Within r²SCAN+rVV10, TiNF [Pmmn] is found to have a volumetric mass density of 3.94 g/cm^3 and a cohesive energy of 6.05 eV/atom.
Within r²SCAN+rVV10, Cs3P7 [R3c] is found to have a volume of 34.4 Å^3/atom.